{"formula": "RuTc5Sb", "sg": "P2_1/m", "xc": "r2SCAN meta-GGA", "theoretical density [g/cm3]": 11.32, "energy relative to the most stable decomposition products [meV atom⁻¹]": 172, "cohesive energy [eV per atom]": 5.64, "density of states at the Fermi energy [per eV per atom]": 0.85}
{"formula": "Ir5Mn3Nb", "sg": "R3", "xc": "DFT-LDA", "spin-spiral rotation angle per unit length (generalized Bloch theorem) [° per nm]": 161}
{"formula": "SnHf2O5", "sg": "R3m", "xc": "r2SCAN+rVV10", "formation energy from the elements [eV per atom]": -3.1}
{"formula": "Nb2Fe2La5Si2N7", "sg": "I4/mmm", "xc": "r2SCAN meta-GGA", "compression modulus [GPa]": 125}
{"formula": "WHf2O7", "sg": "P2_1", "xc": "r2SCAN+rVV10", "total magnetic moment per atom [Bohr magnetons per atom]": 0.0}
{"formula": "AlHTe", "sg": "Pnma", "xc": "r2SCAN+rVV10", "formation energy from the elements [eV per atom]": -0.3}
{"formula": "Al2GaBN4", "sg": "P2_1", "xc": "r2SCAN meta-GGA", "V/N [Å3/atom]": 10}
{"formula": "In3MoO6", "sg": "Ia-3", "xc": "r2SCAN+U", "V/N [Å3/atom]": 13}
{"formula": "BeSnP2", "sg": "I-42d", "case": "(102) surface", "xc": "r2SCAN meta-GGA", "γ_surf [J m⁻²]": 1.0}
{"formula": "GaHfN", "sg": "R-3m", "xc": "r2SCAN meta-GGA", "total magnetic moment per atom [Bohr magnetons per atom]": 0.0}
{"formula": "WIr2O6 (01-11)", "sg": "P321", "xc": "r2SCAN meta-GGA", "remark": "may be polar", "γ_surf [J m⁻²]": 1.8}
{"formula": "Fe2CoRhAl4", "sg": "R-3m", "xc": "DFT (PBEsol)", "shear modulus μ [GPa]": 122, "Young modulus [GPa]": 303}
{"formula": "Rh4MnCu3O9", "sg": "P-6m2", "xc": "r2SCAN+U", "net magnetic moment per magnetic atom with unconstrained spin directions [Bohr magnetons]": 0.00}
{"formula": "Lu2Zn2O5", "sg": "C2/c", "xc": "r2SCAN meta-GGA", "calculated E_g^dir [eV]": 2.74}
{"formula": "CrMgCuTe3", "sg": "P3m1", "xc": "r2SCAN+rVV10", "theoretical density [g/cm3]": 6.04, "energy relative to the most stable decomposition products [meV atom⁻¹]": 83, "cohesive energy [eV per atom]": 3.36, "density of states at the Fermi energy [per eV per atom]": 0.16}
{"formula": "ZnSb2O6", "sg": "P42/mnm", "xc": "r2SCAN meta-GGA", "compression modulus [GPa]": 197}
{"formula": "Al5CaP3", "sg": "P2_1/m", "xc": "r2SCAN meta-GGA", "theoretical density [g/cm3]": 2.47, "energy relative to the most stable decomposition products [meV atom⁻¹]": 66, "cohesive energy [eV per atom]": 3.96, "density of states at the Fermi energy [per eV per atom]": 0.16}
{"formula": "TaSnLaO6", "sg": "Pna2_1", "xc": "r2SCAN+rVV10", "total magnetic moment per atom [Bohr magnetons per atom]": 0.0}
{"formula": "Cu4MnC2S2", "sg": "P-1", "xc": "r2SCAN+rVV10", "theoretical density [g/cm3]": 5.14, "energy relative to the most stable decomposition products [meV atom⁻¹]": 82, "cohesive energy [eV per atom]": 4.86, "density of states at the Fermi energy [per eV per atom]": 0.11}
{"formula": "BiCdLi (10-11)", "sg": "P6_3mc", "xc": "r2SCAN+D4", "remark": "perhaps lowered by a distortion", "γ_surf [J m⁻²]": 0.4}
{"formula": "RhF2", "sg": "P2_1/c", "xc": "r2SCAN meta-GGA", "formation energy from the elements [eV per atom]": -1.4}
{"formula": "CdOI2", "sg": "P3", "xc": "r2SCAN+rVV10", "theoretical density [g/cm3]": 5.19, "energy relative to the most stable decomposition products [meV atom⁻¹]": 95, "cohesive energy [eV per atom]": 2.37}
{"formula": "WSrBS5", "sg": "P-1", "xc": "r2SCAN meta-GGA", "formation energy from the elements [eV per atom]": -1.1}
{"formula": "V6NiTe6", "sg": "P-62m", "xc": "HSE06 hybrid DFT", "calculated E_g^dir [eV]": 1.00}